{"compound": "FeNi", "space_group": "R-3m", "method": "GGA-PBE", "net magnetic moment μ [Bohr magnetons per atom]": 1.63, "observed": "Fe0.5Ni0.5 (alloy, Fm-3m): saturation moment per atom 1.56 μB (single crystal, 300 K, disordered, volume magnetization)"}
{"compound": "face-centered cubic Ni", "system": "(0 0 1) facet, 8.7 Å thick film", "method": "GGA-PBE", "net magnetic moment μ [Bohr magnetons per atom]": 0.68}
{"compound": "Fe3Si", "space_group": "Fm-3m", "method": "GGA-PBE", "net magnetic moment μ [Bohr magnetons per atom]": 1.25, "observed": "saturation moment per atom 1.15 μB (D0_3, polycrystal, 300 K, MPMS magnetometry)"}
{"compound": "Co2FeNi2", "system": "thin (100)-oriented layer, roughly 11 angstroms thick, using the ordered phase's crystallographic axes, outermost cobalt atoms replaced by copper", "method": "GGA-PBEsol", "net magnetic moment μ [Bohr magnetons per atom]": 1.21}
{"compound": "MoSe3Y", "space_group": "P3m1", "system": "freestanding sheet, 2 layers thick", "method": "DFT-LDA", "net magnetic moment μ [Bohr magnetons per atom]": 0.00}
{"compound": "CsMn2P2", "space_group": "I4/mmm", "system": "(1 0 1) facet, 7.4 Å thick film", "method": "GGA-PBE", "net magnetic moment μ [Bohr magnetons per atom]": 0.98}
{"compound": "MnNi2Si", "space_group": "Fm-3m", "method": "GGA-PBE", "net magnetic moment μ [Bohr magnetons per atom]": 0.95}
{"compound": "NiAs-type CrTe", "system": "(11-20) facet, 8.1 Å thick film", "method": "DFT-LDA", "net magnetic moment μ [Bohr magnetons per atom]": 1.68}
{"compound": "CoIrRu", "space_group": "P3m1", "system": "(11-20) facet, 6.6 Å thick film", "method": "GGA-PBE", "net magnetic moment μ [Bohr magnetons per atom]": 0.46}
{"compound": "FeNi6Pt", "space_group": "Fm-3m", "method": "GGA-PBEsol", "net magnetic moment μ [Bohr magnetons per atom]": 0.86}
{"compound": "CoI2", "space_group": "P-3m1", "method": "DFT-LDA", "net magnetic moment μ [Bohr magnetons per atom]": 0.33}
{"compound": "AgCo2Cu2", "space_group": "C2/m", "method": "GGA-PBE", "net magnetic moment μ [Bohr magnetons per atom]": 0.66}